Calculated properties

| Formula | Space group | Case | Method | Result |
|---|---|---|---|---|
| Ru$_{2}$CoNiAl$_{4}$ | P4/mmm | P4/mmm ordering, 33% unlike pairs | DFT-r2SCAN | atomic volume 12.5 Å^3/atom |
| SnSi$_{4}$C$_{5}$ | R3m | - | DFT-r2SCAN | E$_{f}$ -0.03 eV atom⁻¹ |